Calculated properties

1. Ga5AlP2As4 (R3), at 2 GPa: PBEsol relative volume variation -2.493 %
2. Ti2BiAlO6 (P4/mmm), at 7.5 GPa: r2SCAN relative volume variation -3.606 %
3. SrNi2Ge2 (I4/mmm), at 6 GPa: PBE relative volume variation -6.587 %
4. rutile-type CaBr2 (P42/mnm), at 1 GPa: r2SCAN relative volume variation -3.125 %
5. trigonal selenium (P3_221), at 4.5 GPa: PBE+D3(BJ) relative volume variation -11.33 %
6. BaAl2ZrO6 (R32), at 4 GPa: PBE relative volume variation -2.419 %
7. RuCo2NiSi8 (R3m), at 7.5 GPa: r2SCAN relative volume variation -3.576 %
8. Bh CoPt (P-6m2), at 4 GPa: PBEsol relative volume variation -1.507 %
9. ordered Sn0.125Ge0.125Si0.75 (P-42m), at 2 GPa: PBE relative volume variation -2.481 %
10. Ga2AlBN4 (P3m1), at 2 GPa: PBEsol relative volume variation -0.909 %
11. CSi3 (P-4m2), at 3 GPa: PBE relative volume variation -2.293 %
12. Al2PAs (R3m), at 8 GPa: PBE relative volume variation -8.523 %
13. WTiS3Se (P3m1), at 4.5 GPa: rev-vdW-DF2 relative volume variation -7.429 %
14. Zn4Sn2SiGeO12 (R3), at 5 GPa: PBE relative volume variation -2.508 %
15. Ge2C3 (R3m), at 2 GPa: rVV10 relative volume variation -2.311 %
16. NbZr3O8 (I4/mmm), at 6 GPa: r2SCAN relative volume variation -2.157 %